rutile-structured TiO2, (100) film strained 50% of the way to the lattice of WO2, space group C2, the ideal rutile cell's axes / GGA-PBEsol (remark: the same calculation in r2SCAN+rVV10 missed its lab check; r2SCAN+rVV10 missed a lab check of how strain shifts anatase's soft mode; undoped rutile TiO2 comes out much too soft) / soft-mode frequency ω_s in the a direction: 140 cm⁻¹ / soft TO mode frequency for E ∥ b: 108 cm⁻¹ / polar soft-mode frequency ω_SM along c: 132 cm⁻¹ / relative contribution of the soft mode to the lattice dielectric constant along a: 0.89 / proportion of the ionic dielectric response along b arising from the soft phonon: 0.37 / relative contribution of the soft mode to the lattice dielectric constant along c: 0.99
hexagonal lanthanum(III) oxide (P-3m1), Si(O) center, on the 2d site with 4 La + 3 O neighbours at a mean 2.60 Å, with the pure elements as reservoirs / r²SCAN with HSE06 band edges (remark: an unsure finite-size correction; not checked against measurements) / defect formation energy E^f for a mid-gap Fermi level: 4.26 eV / energetically most favorable charge state, Fermi level halfway between VBM and CBM: 6 e
Ru2Al3 (I4/mmm), F hopping between interstitial positions, in the fastest direction, within the (001) plane, under 1 bar of F2, as if the solution stayed dilute and no compound formed / RPBE + harmonic transition-state theory on rescaled r²SCAN geometries and vibrations (remark: not checked against measurements; the barrier differs much at the rougher settings that chose the path) / log10 P (permeability in atoms/m/s, T = 100 °C): 8.8 / log10 P (permeability in atoms/m/s, T = 400 °C): 12.8 / log10 P (permeability in atoms/m/s, T = 800 °C): 14.8
3C-carborundum (F-43m), V(C)–V(Si) center, 3C polytype, charge -1, spin 1/2, about Cs symmetry, nucleus: Si with 4 C at 1.83 to 1.91 Å, 1.83 Å from the atom with the most spin, mean of 2 alike / DD-PBE0 on HSE06 geometries / Voronoi spin population of the atom: 0.012 electrons